{"formula": "iron tetraboride (FeB4)", "sg": "P63/mmc", "case": "O_B (7-fold site), 1 out of 32", "xc": "PBEsol", "lattice parameter a [Å]": 2.858, "lattice parameter c [Å]": 10.06, "average bond length at the dopant site (7 nearest neighbors) [Å]": 2.035, "relative variation of the volume per atom [%]": 1.923}
{"formula": "(110)-oriented Pd5MnMg4 surface", "sg": "P4/mmm", "case": "6.4 Å thick film", "xc": "HSE12s", "remark": "not the ground state", "calculated band-gap energy [eV]": 0.00}
{"formula": "NiIr3", "sg": "P4/mmm", "xc": "HSE06", "electronic density of states near the Fermi level (within about 0.4 eV) [states/eV per atom]": 0.673}
{"formula": "ZnPtHfMg", "sg": "F-43m", "case": "Al_Pt, dopant: Al, 25%", "xc": "sX-LDA", "electronic density of states near the Fermi level (within about 0.4 eV) [states/eV per atom]": 0.306}
{"formula": "magnesium tungstate (MgWO4)", "sg": "C2/c", "case": "2D sheet, 1L", "xc": "r2SCAN+D3(BJ)", "formation energy per atom [eV atom⁻¹]": -2.56}
{"formula": "Hf4ZrCo5", "sg": "P4/mmm", "case": "(110) surface, 6.6 Å film", "xc": "PBEsol", "remark": "doubtful", "magnetic moment [Bohr magnetons per atom]": 0.00}
{"formula": "SrPt6Ga4", "sg": "P-6m2", "case": "Hg substituting for Ga (9-fold site), 1 in 12", "xc": "r2SCAN+SOC", "electronic density of states near the Fermi level (within about 0.4 eV) [states/eV per atom]": 0.337}
{"formula": "thallium carbonate (Tl2CO3)", "sg": "C2/m", "case": "V_O⁰ (site 2 of 2), 36 atoms per supercell, pure elements as reference", "xc": "PBEsol", "energy of formation [eV]": 4.10}